First-principles data

thallium cadmium antimonide (TlCdSb), slab model of the (010) surface, about 10 Å thick, with In for the outermost Tl by HISS+SOC → calculated smallest direct gap 0.615 eV
CuBO$_{2}$(110) [I-42d], 12.2 Å film by HSE06 → calculated smallest direct gap 3.066 eV
InGeTe3 [R-3], sheet, 2 layers by HSE06+D3 → calculated smallest direct gap 1.468 eV, hole mass (harmonic mean over directions) 0.274 m_e
Ca$_{2}$Au$_{2}$AsSb(11-20) [P3m1], 4.5 Å film by HSE06 → calculated smallest direct gap 1.112 eV
Sr$_{4}$BiTe$_{2}$Br [I4/mmm] by HISS+SOC → calculated smallest direct gap 1.370 eV
nickel(IV) oxide (NiO$_{2}$) [P6$_{3}$mc], freestanding sheet, 3 layers by r2SCAN+D3(BJ) → calculated smallest direct gap 1.704 eV
GeSiO4 [Cmmm], (010) surface, 12.3 Å film by HSEsol → calculated smallest direct gap 4.436 eV
SrSnTeO$_{6}$(11-20) [P312], 8.0 Å film by PBEsol → calculated smallest direct gap 1.585 eV
KTlSe3 [Cmc21], (110) surface, 18.0 Å film by r²SCAN → calculated smallest direct gap 0.948 eV
K2HgTe2 [C2/m] by HSE06 → calculated smallest direct gap 2.490 eV
magnesium carbodiimide (MgCN$_{2}$) [R-3m], (10-10) surface plane, 5.6 Å film by HISS (remark: doubtful: the cells may differ in a second way, such as a distortion that only some of them made, so their differences needn't come from the stated change) → calculated smallest direct gap 3.161 eV
Cs2PdS2 [Cmc21], (010) surface, 12.5 Å film by HSE03 → calculated smallest direct gap 1.601 eV